First-principles data

* cubic CrGa4 (Im-3m): r2SCAN V/N 18 Å³/atom
* Cs2CrCl6 (Fm-3m): r²SCAN+U V/N 30 Å³/atom
* rhombohedral CaPb3Br8 (R-3m): r²SCAN+rVV10 V/N 34 Å³/atom
* hexagonal Sc2AlB2 (P63/mmc): r²SCAN+rVV10 V/N 14 Å³/atom